{"compound": "tetragonal HgLa5As2O", "space_group": "I4/mcm, #140", "method": "DFT (r2SCAN)", "formation energy per atom [eV per atom]": -1.60}
{"compound": "rhombohedral PdCo2S4", "space_group": "R3m, #160", "method": "DFT-PBEsol", "magnetic moment per atom [μB/atom]": 0.00}
{"compound": "rhombohedral CrNi2CuO6", "space_group": "R-3m, #166", "method": "r²SCAN+U", "formation energy per atom [eV per atom]": -1.07}
{"compound": "Cu2MgO4", "space_group": "P2/c", "system": "no spin", "method": "DFT (r2SCAN)", "formation energy per atom [eV per atom]": -1.22}